{"compound": "LaHSe₂", "space_group": "P2₁/m", "system": "same cell size and shape as LaHS₂", "method": "r2SCAN", "wavenumber of the lowest-lying optical phonon at the Brillouin zone centre (negative if imaginary) [cm^-1]": 51.72, "mean electronic dielectric constant ε∞": 6.275, "polarization-averaged long-wavelength refractive index": 2.505}